DFT results

Crystal  Symmetry  Method  Volume [A^3/atom]
NiTe3  P-3m1  r2SCAN+rVV10  25